First-principles data

Formula  Case  Theory  Remark  Result
Si at the coincidence interface of Cu(111) with two sheets of graphene  one solute atom per 0.66 nm², matched at 12:13 surface cells, rotated by 16.1°, graphene strained by -1.5% and -1.5%  rev-vdW-DF2  not checked against measurements; an idealized interface, with no sites tried inside the graphene  segregation energy from a substitutional site in bulk Cu (negative if bound) (most stable site) -0.33 eV
amorphous In-Ga-Zn-O (In:Ga:Zn = 1:1:2)  O atom (bonded to 1 Ga and 3 Zn; 2.79 Å from the defect) at an O vacancy holding two H (charge +2; as one H on metal and a hydroxyl; the missing O was bonded to 1 In, 1 Ga and 2 Zn; nearest metals In at 2.0 Å, Zn at 2.2 Å, Zn at 2.4 Å, Ga at 2.6 Å and Zn at 3.5 Å)  HSE06 on r²SCAN geometries  such values missed their lab check; a learned potential made the glass; includes a lasting rearrangement of the glass; the sign means little, as η is near 1  quadrupole coupling C_Q of ¹⁷O -3.35 MHz
BH₃ on Cu(111)  -  RPBE//rev-vdW-DF2  the same calculation in rev-vdW-DF2 missed its lab check on binding energies  harmonic free energy of adsorption at 10 Pa (200 °C) 0.30 eV; harmonic free energy of adsorption at 10 Pa (300 °C) 0.54 eV; harmonic free energy of adsorption at 10 Pa (400 °C) 0.77 eV
a-SiO₂ with an OH site density of 4.1 sites/nm²  reaction O-H* + Hf(NO3)4 → O-Hf(NO3)3* + HNO3 at a full inhibitor layer of acetic acid (bound by AcOH + OH* → C2H3O2* + H2O; 3.4 per nm²), lateral cell area: 1.45 nm²  ωB97M-V//r²SCAN+rVV10  not checked against measurements; one patch of a glass that a learned potential made; the slab has a lower form  transition-state energy (relative to the separated reactants) 0.12 eV; activation barrier (from the adsorbed state) 1.66 eV; shift of the transition-state energy by the inhibitor (inhibited less uninhibited surface, each at its best site) 0.67 eV; reaction energy (from the separated reactants to the adsorbed products) 0.05 eV; reaction energy (from the separated reactants to the separated products) -0.07 eV
organosilicate glass (SiCOH) with two methyl groups to three Si (modelled as Si27C18O45H54)  one Ar atom  rev-vdW-DF2 on r²SCAN+rVV10 geometries  not checked against measurements; the glass is a bond-switching model; in some cells what the saddle joins is unconfirmed, or the top is approximate, as no saddle converged  barrier to permeation (highest point of the easiest path through the glass, relative to the free gas, median over 5 cells) 0.26 eV; barrier to diffusion (highest point of the easiest path through the glass, relative to the lowest site, median over 5 cells) 0.45 eV
the gas-phase dissociation GeMe(vinyl) → GeMe + C2H3  -  PBE0-D3(BJ)//ωB97X-D3(BJ)  not checked against measurements  bond dissociation energy at 0 K 3.12 eV
gaseous Hf(NMe2)2(OMe)⁺  singlet, cation of: bis(dimethylamido)(methoxo)hafnium  ωB97X-D3(BJ)  -  shortest Hf-N distance (center to ligand) 1.968 Å; longest Hf-N distance (center to ligand) 1.988 Å; Hf-O distance 1.883 Å; N-Hf-N angle 113 degrees; smallest N-Hf-O angle 111 degrees; largest N-Hf-O angle 114 degrees
amorphous In-Ga-Zn-O (In:Ga:Zn = 2:1:2)  O atom (bonded to 2 In and 2 Zn; 2.77 Å from the defect) at interstitial H (charge -1; as H on metal; nearest metals Zn at 1.8 Å, In at 1.9 Å, Zn at 2.4 Å, In at 3.3 Å and Zn at 3.4 Å)  DFT-r2SCAN  not checked against measurements; a learned potential made the glass; usually not the lowest form at this charge; without the cell's charged background, about 0.2 eV higher per unit of positive charge; with the core hole its sign may differ  initial-state O 1s binding-energy shift (relative to its element's mean in the defect-free film) -0.11 eV; initial-state O 1s binding-energy shift (relative to the same atom without the defect) -0.39 eV
Cl_O defect in amorphous InGaZnO₄ with a low mass density of 5.24 g cm⁻³  O site with Ga–O = 1.82 Å and In–O = 2.15, 2.19 Å before defect formation, EF = E_CBM, chemical potentials from ½Cl₂ and ½O₂  HISS  a learned potential made the glass; not checked against measurements; one site in one model; includes a lasting rearrangement of the glass  formation energy (charge -1) 2.39 eV
gas-phase reaction BMe2Ph → BMe2 + Ph  -  a collision-limit estimate on ωB97M(2)//PBE0-D3(BJ)  not checked against measurements  log10 of an upper bound on the high-pressure rate constant in s⁻¹ (200 °C) -34.7; log10 of an upper bound on the high-pressure rate constant in s⁻¹ (300 °C) -25.2; log10 of an upper bound on the high-pressure rate constant in s⁻¹ (400 °C) -18.5
hydroxylated monoclinic HfO2(-111), with 2.3 terminal OH and 2.3 bridging OH per nm²  F atom (in F5W; bonded to W; F-W 1.84 Å) of the adsorbed product of the step O-H* + WF6 → O-WF5* + HF, coverage 0.76 per nm²  r²SCAN on r²SCAN+rVV10 geometries  the product may have lower forms  Bader charge of F (ground state) -0.58 e; Bader charge of F (with the core hole, counting its charge) 0.06 e; adsorbate's gain of Bader electrons with the core hole (which overstates the charge transfer) 0.36
W-substitutional In in freestanding ML 2H-WS₂  -  r²SCAN+rVV10  not checked against measurements  formation energy when neutral (from solid In and bcc W) 5.04 eV